When non-crystalline Hf0.93Si0.07Ox is calculated with r2SCAN+rVV10 (remark: a learned potential made the glass), the harmonic lattice specific heat C_V at 500 K is 0.331 kJ/(kg K) and the harmonic lattice specific heat C_V at 600 K is 0.343 kJ/(kg K).

We ran r2SCAN meta-GGA on amorphous Fe60B32Y8 (remark: a learned potential made the glass) and found that its harmonic lattice specific heat C_V at 500 K is 0.524 kJ/(kg K) and its harmonic lattice specific heat C_V at 600 K is 0.536 kJ/(kg K).

When non-crystalline Fe0.59P0.23Si0.18 is calculated with r2SCAN meta-GGA (remark: a learned potential made the glass), the harmonic lattice specific heat C_V at 500 K is 0.526 kJ/(kg K) and the harmonic lattice specific heat C_V at 600 K is 0.534 kJ/(kg K).

When amorphous Sn49In34Mg17 oxide is calculated with r2SCAN+rVV10 (remark: a learned potential made the glass), the harmonic lattice specific heat C_V at 500 K is 0.465 kJ/(kg K) and the harmonic lattice specific heat C_V at 600 K is 0.480 kJ/(kg K).